Simulation summary

compound & space group & case & functional & remark & result \\
\hline
trigonal MgY$_{2}$Rh$_{3}$ & P$\bar{3}$m1 & iridium substituting for rhodium (next to 4 Mg and 4 Y), site fraction 1/18 & vdW-DF2 & - & electronic density of states near the Fermi level (within about 0.4 eV) 0.363 states/eV per atom \\
tetragonal Pd$_{9}$Cu$_{2}$Bi & P4/mmm & neutral bismuth-on-copper antisite defect, 24 atoms/cell & PBEsol & - & electronic density of states near the Fermi level (within about 0.4 eV) 0.798 states/eV per atom \\
tetragonal YNiSi & I4$_{1}$md & - & TM & - & electronic density of states near the Fermi level (within about 0.4 eV) 0.715 states/eV per atom \\
monoclinic Sc$_{7}$WSi$_{16}$ & Cc & two solute atoms far from each other & HISS & - & electronic density of states near the Fermi level (within about 0.4 eV) 0.241 states/eV per atom \\
Ba3Ru2NiO9 & P-3m1 & - & optB88-vdW & not the ground state & electronic density of states near the Fermi level (within about 0.4 eV) 0.478 states/eV per atom; spin polarisation near the Fermi level 4.21 %; highest spin moment of any atom 1.585 μ_B \\
cubic Sr$_{3}$Ta$_{4}$O$_{12}$ & Im$\bar{3}$ & - & r2SCAN+SOC & doubtful & electronic density of states near the Fermi level (within about 0.4 eV) 0.166 states/eV per atom \\
monoclinic V$_{3}$Mo$_{5}$N$_{8}$ & P2/m & neutral nitrogen vacancy (site 3 of 4), 32 atoms/cell & HSE03 & - & electronic density of states near the Fermi level (within about 0.4 eV) 0.323 states/eV per atom \\
full-Heusler MnCo$_{2}$Al & - & cadmium substituting for aluminum, site fraction 1/8 & PBEsol & - & electronic density of states near the Fermi level (within about 0.4 eV) 0.819 states/eV per atom; spin polarisation near the Fermi level 58.56 %; net spin magnetisation per cell 31.46 μ_B; highest spin moment of any atom 2.674 μ_B \\
Pt3Al & P4/mbm & Sc substituting for Pt (site 3 of 3), 1 in 24 & PBEsol & - & electronic density of states near the Fermi level (within about 0.4 eV) 0.437 states/eV per atom \\
TaPt2S3Se3 & P3m1 & neutral S vacancy (site 2 of 3), 36-atom cell & HSEsol & - & electronic density of states near the Fermi level (within about 0.4 eV) 0.249 states/eV per atom \\
tetragonal Zr$_{3}$Pd$_{2}$Al & P4/mmm & - & r2SCAN+SOC & - & electronic density of states near the Fermi level (within about 0.4 eV) 0.858 states/eV per atom \\
tetragonal BaSrMn$_{2}$O$_{5}$ & P4/mmm & zinc substituting for manganese, site fraction 1/8 & LDA & not the ground state & electronic density of states near the Fermi level (within about 0.4 eV) 0.235 states/eV per atom; spin polarisation near the Fermi level 35.09 %; net spin magnetisation per cell 26.78 μ_B; highest spin moment of any atom 3.449 μ_B \\
rhombohedral Ca$_{3}$ZnO & R$\bar{3}$m & aluminum substituting for zinc, site fraction 1/7 & HSE06 & - & electronic density of states near the Fermi level (within about 0.4 eV) 0.398 states/eV per atom \\
rhombohedral Ti$_{2}$Te$_{3}$ & R$\bar{3}$ & iodine substituting for tellurium, site fraction 1/18 & vdW-DF3-opt2 & - & electronic density of states near the Fermi level (within about 0.4 eV) 0.834 states/eV per atom \\
tetragonal Pd$_{2}$CuAl$_{4}$ & P4/mmm & indium substituting for aluminum, site fraction 1/16 & TM & - & electronic density of states near the Fermi level (within about 0.4 eV) 0.306 states/eV per atom \\
triclinic Pt$_{4}$Cu$_{3}$Al$_{3}$ & P1 & neutral copper vacancy (next to 2 Al, 4 Cu and 5 Pt), 30 atoms/cell & PBEsol & - & electronic density of states near the Fermi level (within about 0.4 eV) 0.408 states/eV per atom \\